DFT results

reaction Ru(cod)(CO)3(g) + 2 CH3OH(g) → Ru(s) + 4 C2H4(g) + 2 HCHO(g) + 3 CO(g), cod: 1,5-cyclooctadiene; r²SCAN+rVV10//rev-vdW-DF2 (remark: this method missed its lab check, putting depositions too far uphill); reaction energy without zero-point or thermal corrections 6.68 eV; Gibbs reaction energy at 200 °C, all gases at 1 bar each 1.42 eV; Gibbs reaction energy at 300 °C, all gases at 1 bar each 0.46 eV; Gibbs reaction energy at 400 °C, all gases at 1 bar each -0.49 eV
reaction Rh(EtCp)(CO)2(g) + 2 N2O(g) → Rh(s) + cyclo[C(CHCH3)CHCHCHCH](g) + 2 CO2(g) + 1/2 H2(g) + 2 N2(g); RPBE//rev-vdW-DF2 (remark: this method missed its lab check, putting depositions too far uphill); reaction energy without zero-point or thermal corrections -4.51 eV; Gibbs reaction energy at 200 °C, all gases at 1 bar each -6.34 eV; Gibbs reaction energy at 300 °C, all gases at 1 bar each -6.67 eV; Gibbs reaction energy at 400 °C, all gases at 1 bar each -7.01 eV
reaction Ni(iPr-amd)2(g) + 2 SiH4(g) → NiSi2(s) + 2 CH3CH(CH3)NC(CH3)NC(CH3)CH3(g) + 5 H2(g), iPr-amd: N,N'-diisopropylacetamidinate; r²SCAN+rVV10//rev-vdW-DF2 (remark: this method missed its lab check, putting depositions too far uphill); reaction energy without zero-point or thermal corrections -0.38 eV; Gibbs reaction energy at 200 °C, all gases at 1 bar each -3.44 eV; Gibbs reaction energy at 300 °C, all gases at 1 bar each -3.98 eV; Gibbs reaction energy at 400 °C, all gases at 1 bar each -4.54 eV
the reaction TiCl4(g) + 4/3 Si3H8(g) → TiSi2(s) + 2 SiCl2(g) + 16/3 H2(g); RPBE//rev-vdW-DF2 (remark: this method missed its lab check, putting depositions too far uphill); reaction energy without zero-point or thermal corrections 2.67 eV; Gibbs reaction energy at 200 °C, all gases at 1 bar each -0.27 eV; Gibbs reaction energy at 300 °C, all gases at 1 bar each -0.82 eV; Gibbs reaction energy at 400 °C, all gases at 1 bar each -1.37 eV
reaction MoOCl4(g) + 1/2 (CH3)3CNH2(g) → Mo(s) + 1/2 CH3CN(g) + CO(g) + 4 HCl(g); RPBE//rev-vdW-DF2 (remark: this method missed its lab check, putting depositions too far uphill); reaction energy without zero-point or thermal corrections 3.48 eV; Gibbs reaction energy at 200 °C, all gases at 1 bar each 0.28 eV; Gibbs reaction energy at 300 °C, all gases at 1 bar each -0.29 eV; Gibbs reaction energy at 400 °C, all gases at 1 bar each -0.85 eV
reaction 2 PtCl2(CO)2(g) + 2 SiH2I2(g) → Pt2Si(s) + SiCl4(g) + 4 CO(g) + 2 H2(g) + 2 I2(g); rev-vdW-DF2 (remark: this method missed its lab check, putting depositions too far uphill); reaction energy without zero-point or thermal corrections -0.42 eV; Gibbs reaction energy at 200 °C, all gases at 1 bar each -3.48 eV; Gibbs reaction energy at 300 °C, all gases at 1 bar each -4.06 eV; Gibbs reaction energy at 400 °C, all gases at 1 bar each -4.63 eV
the reaction Ta((CH3)3CN)(N(CH3)2)3(g) + 2/3 Si3H8(g) → TaSi2(s) + CH3C(CH2)CH3(g) + 2 CH3NCH2(g) + 2 HCN(g) + 37/6 H2(g); r²SCAN+rVV10//rev-vdW-DF2 (remark: this method missed its lab check, putting depositions too far uphill); reaction energy without zero-point or thermal corrections 7.05 eV; Gibbs reaction energy at 200 °C, all gases at 1 bar each -0.18 eV; Gibbs reaction energy at 300 °C, all gases at 1 bar each -1.44 eV; Gibbs reaction energy at 400 °C, all gases at 1 bar each -2.71 eV
reaction MoH2Cp2(g) + 2 SiH4(g) → MoSi2(s) + 5 C2H2(g) + 5 H2(g); rev-vdW-DF2 (remark: this method missed its lab check, putting depositions too far uphill); reaction energy without zero-point or thermal corrections 8.92 eV; Gibbs reaction energy at 200 °C, all gases at 1 bar each 3.49 eV; Gibbs reaction energy at 300 °C, all gases at 1 bar each 2.48 eV; Gibbs reaction energy at 400 °C, all gases at 1 bar each 1.46 eV
reaction 3 Ir(acac)3(g) + 5/3 Si3H8(g) → Ir3Si5(s) + 9/2 CH3CHCH2(g) + 9 CH2CO(g) + 9/2 C2H4(g) + 9/2 CO2(g) + 20/3 H2(g), acac: acetylacetonate; r²SCAN+rVV10//rev-vdW-DF2 (remark: this method missed its lab check, putting depositions too far uphill); reaction energy without zero-point or thermal corrections 10.66 eV; Gibbs reaction energy at 200 °C, all gases at 1 bar each -9.34 eV; Gibbs reaction energy at 300 °C, all gases at 1 bar each -13.06 eV; Gibbs reaction energy at 400 °C, all gases at 1 bar each -16.75 eV
the reaction NbCl5(g) + 11/2 Si2Cl6(g) + H2(g) → NbSi2(s) + 9 SiCl4(g) + 2 HCl(g); optB88-vdW//rev-vdW-DF2 (remark: this method missed its lab check, putting depositions too far uphill); reaction energy without zero-point or thermal corrections -0.05 eV; Gibbs reaction energy at 200 °C, all gases at 1 bar each -1.95 eV; Gibbs reaction energy at 300 °C, all gases at 1 bar each -2.31 eV; Gibbs reaction energy at 400 °C, all gases at 1 bar each -2.64 eV
the reaction Ru(EtCp)2(g) + [Al(CH3)2Cl]2(g) → RuAl(s) + Al(CH3)Cl2(g) + 2.12 cyclo[C(CHCH3)CHCHCHCH](g) + 7/10 H2(g) + 2.16 CH4(g); rev-vdW-DF2 (remark: this method missed its lab check, putting depositions too far uphill); reaction energy without zero-point or thermal corrections 1.63 eV; Gibbs reaction energy at 200 °C, all gases at 1 bar each -1.43 eV; Gibbs reaction energy at 300 °C, all gases at 1 bar each -2.00 eV; Gibbs reaction energy at 400 °C, all gases at 1 bar each -2.57 eV
reaction Ni(Me-amd)2(g) + 2 Al(CH3)3(g) → Ni(s) + 2 Al(Me-amd)(CH3)2(g) + 1/3 C2H2(g) + 4/3 CH4(g), Me-amd: N,N'-dimethylacetamidinate; rev-vdW-DF2 (remark: this method missed its lab check, putting depositions too far uphill); reaction energy without zero-point or thermal corrections -3.78 eV; Gibbs reaction energy at 200 °C, all gases at 1 bar each -3.95 eV; Gibbs reaction energy at 300 °C, all gases at 1 bar each -4.00 eV; Gibbs reaction energy at 400 °C, all gases at 1 bar each -4.04 eV
the reaction 1/2 [NiCl2]2(g) + 1/2 Si3H8(g) → NiSi(s) + 1/2 SiCl4(g) + 2 H2(g); rev-vdW-DF2 (remark: this method missed its lab check, putting depositions too far uphill); reaction energy without zero-point or thermal corrections -3.76 eV; Gibbs reaction energy at 200 °C, all gases at 1 bar each -4.26 eV; Gibbs reaction energy at 300 °C, all gases at 1 bar each -4.35 eV; Gibbs reaction energy at 400 °C, all gases at 1 bar each -4.44 eV
reaction Ti(N(CH3)2)4(g) + 1/2 [AlCl3]2(g) + 3/2 H2(g) → TiAl(s) + 2 HN(CH3)2(g) + 2 CH3NCH2(g) + 3 HCl(g); optB88-vdW//rev-vdW-DF2 (remark: this method missed its lab check, putting depositions too far uphill); reaction energy without zero-point or thermal corrections 7.49 eV; Gibbs reaction energy at 200 °C, all gases at 1 bar each 4.49 eV; Gibbs reaction energy at 300 °C, all gases at 1 bar each 3.90 eV; Gibbs reaction energy at 400 °C, all gases at 1 bar each 3.32 eV
reaction 1/2 [RuF5]2(g) + 9/8 Si2H6(g) → RuSi(s) + 5/4 SiF4(g) + 27/8 H2(g); r²SCAN+rVV10//rev-vdW-DF2 (remark: this method missed its lab check, putting depositions too far uphill); reaction energy without zero-point or thermal corrections -11.52 eV; Gibbs reaction energy at 200 °C, all gases at 1 bar each -13.11 eV; Gibbs reaction energy at 300 °C, all gases at 1 bar each -13.42 eV; Gibbs reaction energy at 400 °C, all gases at 1 bar each -13.72 eV
reaction 9/2 Mo(s) + N2O(g) → 2 Mo2N(s) + 1/2 MoO2(s); rev-vdW-DF2 (remark: not checked against measurements); reaction energy without zero-point or thermal corrections -5.69 eV; Gibbs reaction energy at 200 °C, all gases at 1 bar each -4.91 eV; Gibbs reaction energy at 300 °C, all gases at 1 bar each -4.74 eV; Gibbs reaction energy at 400 °C, all gases at 1 bar each -4.58 eV